Simulation summary

Within HSE06@PBE, the (11-20) surface of Ga4AlAs5 [Cm] (6.0 Å film) is found to have an E_vac − E_VBM of 5.46 eV.

Within AM05, a germanium(110) slab [I4/mmm, #139] (12.2 Å film, hydrogen-capped) is found to have an E_vac − E_VBM of 4.25 eV.

Within r²SCAN+D3(BJ), a sheet of CdZnCl2Br2 [Cm] (2 layers) is found to have an E_vac − E_VBM of 7.55 eV.

Within PBE, a RbYS2(11-20) slab [R-3m, #166] (4.1 Å film) is found to have an E_vac − E_VBM of 5.18 eV.

A two-dimensional (2D) nanosheet of W2S3Se [Pm, #6] (1 layer) was studied in LDA, where its E_vac − E_VBM equals 5.80 eV.

Within rSCAN, a h-BN-type magnesium oxide(10-10) slab (12.2 Å film) is found to have an E_vac − E_VBM of 5.59 eV. In experiments on MgO (Fm-3m), the ionisation energy is 6.7 eV (MIES).

Within PBEsol, the neutral point defect Te_{Mo} in a sheet of molybdenum ditelluride (36-atom cell) is found to have an E_vac − E_VBM of 4.65 eV.

Within HSE06@PBE, a bismuth oxyselenide(101) slab [I4/mmm, #139] (7.5 Å film) is found to have an E_vac − E_VBM of 5.36 eV. Experiment gives Bi2O2Se (I4/mmm) an ionisation energy of 5.1 eV (n-type, valence band level).